Computed values

Ge dangling bond with two Ge and one O back bonds near the Ge(001)/GeO₂ interface, 0.9 Å into the Ge from interface 1, total charge 0, reaction: among the atoms of Ge-Cl + H2O, a step that breaks Ge-Cl and O-H and forms Ge-O, Ge-Cl, Ge-O and O-H by r²SCAN (remark: one path at one site in one model; may include a change elsewhere in the stack; not checked against measurements) => reactant-state energy measured from the neutral passivated site and a gas-phase H₂O molecule at infinite separation -0.34 eV, E_final − [E(isolated neutral passivated site) + E(H₂O, gas)] -0.52 eV